HSE06 with spin–orbit coupling run on Al0.0625Ga0.9375P0.8125Sb0.1875/Ge interface on a (110) GaAs substrate finished: barrier height for holes going from Al0.0625Ga0.9375P0.8125Sb0.1875 to Ge = -0.670 eV, theoretical band gap of Al0.0625Ga0.9375P0.8125Sb0.1875 = 1.616 eV, theoretical band gap of Ge = 0.711 eV
a dielectric-dependent hybrid with spin–orbit coupling run on LaGaxSc1−xO3 (x = 0.25)/BaxCa1−xSnO3 (x = 0.5) interface on a (001) GdScO3 substrate finished: barrier height for holes going from LaGa0.25Sc0.75O3 to Ba0.5Ca0.5SnO3 = 0.792 eV, theoretical band gap of LaGa0.25Sc0.75O3 = 6.408 eV, theoretical band gap of Ba0.5Ca0.5SnO3 = 4.330 eV
a dielectric-dependent hybrid with spin–orbit coupling run on β-(AlxIn1−x)2O3 (x = 0.75)/β-Al1.5In0.25Ga0.25O3 interface on a (001) β-Ga2O3 substrate (remark: this method failed a lab check: barrier for holes) finished: barrier height for holes going from β-Al1.5In0.5O3 to β-Al1.5In0.25Ga0.25O3 = 0.057 eV
a dielectric-dependent hybrid with spin–orbit coupling run on AgNbO3/KxAg1−xTaO3 (x = 0.5) interface on a (001) K0.5Ag0.5TaO3 substrate finished: barrier height for holes going from AgNbO3 to K0.5Ag0.5TaO3 = 0.561 eV, theoretical band gap of AgNbO3 = 2.267 eV, theoretical band gap of K0.5Ag0.5TaO3 = 3.584 eV
a dielectric-dependent hybrid with spin–orbit coupling run on PbZrxSn1−xO3 (x = 0.75)/BiInO3 interface on a (001) PbZr0.75Sn0.25O3 substrate finished: barrier height for holes going from PbZr0.75Sn0.25O3 to BiInO3 = -0.031 eV, theoretical band gap of PbZr0.75Sn0.25O3 = 3.600 eV, theoretical band gap of BiInO3 = 3.398 eV
a dielectric-dependent hybrid with spin–orbit coupling run on Ba0.5Sr0.5Zr0.75Sn0.25O3/LaInO3 interface on a (001) PrScO3 substrate finished: barrier height for holes going from Ba0.5Sr0.5Zr0.75Sn0.25O3 to LaInO3 = -0.810 eV, theoretical band gap of Ba0.5Sr0.5Zr0.75Sn0.25O3 = 6.157 eV, theoretical band gap of LaInO3 = 4.899 eV
a dielectric-dependent hybrid with spin–orbit coupling run on Sr0.5Ca0.5SnO3/LaGa0.5Sc0.5O3 on SrZr0.5Ti0.5O3(001) finished: barrier height for holes going from Sr0.5Ca0.5SnO3 to LaGa0.5Sc0.5O3 = -0.735 eV, theoretical band gap of Sr0.5Ca0.5SnO3 = 4.596 eV, theoretical band gap of LaGa0.5Sc0.5O3 = 6.485 eV
a dielectric-dependent hybrid with spin–orbit coupling run on BaSnO3/BaZrO3 interface on a (001) SrHfO3 substrate finished: barrier height for holes going from BaSnO3 to BaZrO3 = -0.121 eV, theoretical band gap of BaSnO3 = 3.259 eV, theoretical band gap of BaZrO3 = 5.305 eV